First-principles data

crystal  system  functional  remark  result
wurtzite aluminum nitride  interstitial oxygen (O<sub>i</sub>), M<sub>tot</sub> = 1 μ_B at q = -1, M<sub>tot</sub> = 0 μ_B at q = -2, metastable state at q = -1  r²SCAN + one-dimensional multiphonon theory with HSE06 coupling  one charge is never the lowest (negative U); from an extrapolated curve; other routes probably dominate; such values missed their lab check badly, and real capture can be far faster  hole capture cross section by direct multiphonon emission at 300 K for the defect in charge state -2 1.4e-19 cm²
gas-phase oxidative addition of HI to Rh(Me-amd)(CO) to give RhH(Me-amd)I(CO)  Me-amd: N,N'-dimethylacetamidinate  ωB97X-D3(BJ)  -  partial charge on the product's rhodium atom (Hirshfeld scheme) 0.35 e